Computed values

- monoclinic CoFeNi5Pd4 (No. 8), -1.5% biaxial strain in the (001) plane: HSE06 calculated bandgap 0.00 eV
- CH6BF4N3 (R3m), at 2 GPa: PBEsol+D3(BJ) me* 2.08 mₑ